Calculated properties

DFT-LDA run on wurtzite GaN co-doped with Zn (16.7% of cation sites) and Ti (16.7% of cation sites), fully relaxed Ga32Zn8Ti8N48 supercell, one special quasi-random structure (remark: not checked against measurements) finished: square of the thickness-mode electromechanical coupling factor k_t = 2.7 %
ωB97M(2)//PBE0-D3(BJ) run on gas-phase reaction NbF5(OMe2) → NbF5 + Me2O (remark: not checked against measurements) finished: bond dissociation enthalpy at 298 K = 100.0 kJ/mol
r²SCAN on HSE06 geometries run on silicon-I, Sb-Zn pair (SbSi–ZnSi), charge 0, spin 1/2, about Cs symmetry, nucleus: Si with 3 Si at 2.33 to 2.36 Å and 1 Zn at 2.40 Å, with the most spin, mean of 2 alike (remark: probably depends on the cell's size; the isotropic part lacks core polarization) finished: ²⁹Si isotropic hf coupling (A_xx + A_yy + A_zz)/3 = -53.0 MHz, anisotropic part b of the silicon-29 hyperfine interaction (where A∥ = a + 2b) = -18.2 MHz
r2SCAN meta-GGA run on Si on Mo's site in a stack of amorphous Al2O3 between Mo(110) electrodes, topmost electrode plane facing the oxide at interface 1, 3 Al + 10 Mo ligands, N_s = 8.9×10¹³ cm⁻² (remark: one site in one model; includes a wider rearrangement of the stack; only its sign was checked against measurements) finished: change in n-type Schottky barrier height, ΔSBH_n (positive with rising EWF) = -0.43 eV
LAK + Boltzmann transport with a constant mean free path run on C14 HfAl2 (P63/mmc), r2SCAN structure (remark: not checked against measurements) finished: transverse ordinary magnetoresistance Δρ/ρ_0 (three-axis mean, B × mean free path = 100 T·nm) = 7.5 %, transverse ordinary magnetoresistance Δρ/ρ_0 (three-axis mean, B × mean free path = 1000 T·nm) = 170 %, orbital magnetoresistance with field parallel to current (average of three axes, B times mean free path = 100 T nm) = 3.6 %, orbital magnetoresistance with field parallel to current (average of three axes, B times mean free path = 1000 T nm) = 33 %
HSE06 hybrid DFT run on monoclinic zirconium dioxide, Zr self-interstitial (Zr_i), most stable configuration of each charge state (remark: the supercell may bias an open shell's anisotropy; not checked against measurements) finished: ε(+3/+2) − E_VBM at ΔV/V = -1.5% (hydrostatic) = 3.601 eV, ε(+3/+2) − E_VBM at ΔV/V = +1.5% (hydrostatic) = 3.730 eV, (+3/+2) charge transition level above the VBM at -2% biaxial strain in the (001) plane = 3.641 eV, (+3/+2) charge transition level above the VBM at +2% biaxial strain in the (001) plane = 3.756 eV, (+3/+2) charge transition level above the VBM at -1% strain under uniaxial stress along [100] = 3.636 eV, (+3/+2) charge transition level above the VBM at +1% strain under uniaxial stress along [100] = 3.670 eV
ωB97M-V/SMD//B3LYP-D4 run on intermediate in the aqueous cleavage of the Si-O bond of Si(OH)3-OSiH3 (a cluster model of SiO2) by acetic acid, 3 further explicit waters, etchant at 1 mol/L, associative path; at this point: adduct finished: Si(central)–O(leaving) Wiberg index = 0.54, IAO charge on the central Si atom = 1.86 e, IAO atomic charge on the departing O atom = -0.99 e
transition-state theory on HSE06-D3(BJ)//r²SCAN+rVV10 run on amorphous SiO2 with 4.1 OH/nm², reaction O-H* + MoF6 → O-MoF5* + HF at a full inhibitor layer of ethanol (bound by EtOH + OH* → C2H5O* + H2O; 3.4 per nm²), less one molecule per cell,, 1.45 nm² surface unit cell, gas-phase pressure of 10 Pa (remark: not checked against measurements; one patch of a glass that a learned potential made; the slab has a lower form; with estimated vibrations) finished: log10 of the site-normalized net reaction rate in s⁻¹ at 250 °C, with competing channels neglected = -4.2, log10 of the site-normalized net reaction rate in s⁻¹ at 400 °C, with competing channels neglected = -3.5, log10 of the site-normalized net reaction rate in s⁻¹ at 550 °C, with competing channels neglected = -3.0